Simulation summary

Li3BiO4 (I-43m) by r²SCAN -> median energy of optical transitions 7.401 eV
Pb4SSe2Te (F222) by MN12-SX -> median energy of optical transitions 3.214 eV
Cd4Hf3SnO12 (P-1), +1.5% uniaxial strain along [001] by PBEsol -> median energy of optical transitions 7.325 eV, energy relative to the unstrained structure 1.941 meV atom⁻¹, tension-positive uniaxial stress 3.619 GPa
TlYbF3 (Pm-3m) by HLE17 (remark: 4f levels left out) -> median energy of optical transitions 9.594 eV
Rb4NaLiB2P4 (Cm), at the lattice parameters of K4NaLiB2P4 by r²SCAN -> median energy of optical transitions 4.819 eV
ScCl3 (scandium trichloride) (Pmmn), at the lattice parameters of YCl3 by r2SCAN+D3(BJ) -> median energy of optical transitions 7.246 eV
PdGeS (Pca21), +0.75% (010) biaxial strain by mBJ -> median energy of optical transitions 2.360 eV
Pb2HgO2Cl2 (C2/m), +2.4% biaxial strain in the (010) plane by TASK -> median energy of optical transitions 8.022 eV
Mg2ZrTiO6 (R3), +3% (11-20) biaxial strain by HSE06+BSE -> median energy of optical transitions 7.674 eV
SrTa2O6 (strontium metatantalate) (P4/mmm) by r²SCAN -> median energy of optical transitions 7.194 eV
AlBiSe (Pnma) by mBEEF -> median energy of optical transitions 3.888 eV
Y5Ga3N8 (C222), at the lattice parameters of Sc5Ga3N8 by PBEsol -> median energy of optical transitions 4.981 eV